- barium bromapatite (Ba5(PO4)3Br), for T = 300 K: r2SCAN meta-GGA median mean free path Λ of thermal energy carriers 17 nm, median speed of heat-carrying phonons 2.3 km s⁻¹, median τ of heat-carrying phonons 7.7 ps
- chalcopyrite ZnSnAs2, for T = 600 K: r2SCAN+rVV10 median mean free path Λ of thermal energy carriers 100 nm, median speed of heat-carrying phonons 2.3 km s⁻¹, median τ of heat-carrying phonons 44 ps
- KNaV2O6 [C2/c], at 300 K: r2SCAN meta-GGA median mean free path Λ of thermal energy carriers 4.6 nm, median speed of heat-carrying phonons 2.5 km s⁻¹, median τ of heat-carrying phonons 1.8 ps
- SrAlGeH [P3m1], for T = 300 K: r2SCAN meta-GGA median mean free path Λ of thermal energy carriers 40 nm, median speed of heat-carrying phonons 2.5 km s⁻¹, median τ of heat-carrying phonons 15 ps
- CuCo3(PO4)4 [Pm], at 600 K: r2SCAN+U median mean free path Λ of thermal energy carriers 7.5 nm, median speed of heat-carrying phonons 3.1 km s⁻¹, median τ of heat-carrying phonons 2.0 ps
- Hf2ZrPd4Sb4 [I-42m], for T = 600 K: r2SCAN meta-GGA median mean free path Λ of thermal energy carriers 43 nm, median speed of heat-carrying phonons 2.2 km s⁻¹, median τ of heat-carrying phonons 17 ps
- Cr2TiO4 [I4_1/amd], for T = 600 K: r2SCAN+U median mean free path Λ of thermal energy carriers 5.5 nm, median speed of heat-carrying phonons 3.1 km s⁻¹, median τ of heat-carrying phonons 1.8 ps
- La2Ti4O11 [C2/c], for T = 600 K: r2SCAN meta-GGA median mean free path Λ of thermal energy carriers 9.2 nm, median speed of heat-carrying phonons 3.1 km s⁻¹, median τ of heat-carrying phonons 3.0 ps
- K2Ag2GeS4 [Fddd], for T = 300 K: r2SCAN meta-GGA median mean free path Λ of thermal energy carriers 4.6 nm, median speed of heat-carrying phonons 1.5 km s⁻¹, median τ of heat-carrying phonons 3.8 ps
- Gd2TeS2 [P-3m1], for T = 300 K: r2SCAN+rVV10 median mean free path Λ of thermal energy carriers 24 nm, median speed of heat-carrying phonons 1.9 km s⁻¹, median τ of heat-carrying phonons 13 ps
- Na2PdO3 [C2/m], for T = 300 K: r2SCAN meta-GGA median mean free path Λ of thermal energy carriers 34 nm, median speed of heat-carrying phonons 3.4 km s⁻¹, median τ of heat-carrying phonons 9.4 ps
- beta-Lu2Si2O7, for T = 600 K: r2SCAN meta-GGA median mean free path Λ of thermal energy carriers 24 nm, median speed of heat-carrying phonons 3.0 km s⁻¹, median τ of heat-carrying phonons 7.1 ps
- KGdW2O8 [C2/c], for T = 300 K: r2SCAN meta-GGA median mean free path Λ of thermal energy carriers 7.3 nm, median speed of heat-carrying phonons 2.4 km s⁻¹, median τ of heat-carrying phonons 3.0 ps
- CoGa3 [P4_2/mnm], for T = 300 K: r2SCAN meta-GGA median mean free path Λ of thermal energy carriers 6.0 nm, median speed of heat-carrying phonons 2.0 km s⁻¹, median τ of heat-carrying phonons 3.6 ps
- AgGaCr4Se8 [F-43m], for T = 600 K: r2SCAN meta-GGA median mean free path Λ of thermal energy carriers 55 nm, median speed of heat-carrying phonons 2.1 km s⁻¹, median τ of heat-carrying phonons 17 ps
- Ti7TaN8 [Fm-3m], at 300 K: r2SCAN meta-GGA median mean free path Λ of thermal energy carriers 51 nm, median speed of heat-carrying phonons 4.0 km s⁻¹, median τ of heat-carrying phonons 16 ps
- NiPS3 [R-3], at 300 K: r2SCAN+rVV10 median mean free path Λ of thermal energy carriers 53 nm, median speed of heat-carrying phonons 3.6 km s⁻¹, median τ of heat-carrying phonons 13 ps
- Sr6Fe(CN2)2N3 [P2_12_12], for T = 300 K: r2SCAN meta-GGA median mean free path Λ of thermal energy carriers 11 nm, median speed of heat-carrying phonons 2.4 km s⁻¹, median τ of heat-carrying phonons 4.4 ps
- MnTaMoO6 [P4_2nm], for T = 600 K: r2SCAN+U median mean free path Λ of thermal energy carriers 8.5 nm, median speed of heat-carrying phonons 3.0 km s⁻¹, median τ of heat-carrying phonons 2.2 ps
- GdAlO3 [R-3c], for T = 600 K: r2SCAN meta-GGA median mean free path Λ of thermal energy carriers 1.3 nm, median speed of heat-carrying phonons 3.3 km s⁻¹, median τ of heat-carrying phonons 0.41 ps
- CuPt2F12 [P-1], for T = 300 K: r2SCAN+rVV10 median mean free path Λ of thermal energy carriers 20 nm, median speed of heat-carrying phonons 1.8 km s⁻¹, median τ of heat-carrying phonons 9.6 ps
- orpiment (As2S3) [P21/c], at 600 K: r2SCAN+rVV10 median mean free path Λ of thermal energy carriers 11 nm, median speed of heat-carrying phonons 1.9 km s⁻¹, median τ of heat-carrying phonons 5.3 ps
- Ba2H2Se [P-3m1], for T = 300 K: r2SCAN+rVV10 median mean free path Λ of thermal energy carriers 49 nm, median speed of heat-carrying phonons 1.8 km s⁻¹, median τ of heat-carrying phonons 27 ps
- Bi2MgPtO6 [P2_1/c], for T = 600 K: r2SCAN meta-GGA median mean free path Λ of thermal energy carriers 19 nm, median speed of heat-carrying phonons 2.3 km s⁻¹, median τ of heat-carrying phonons 7.9 ps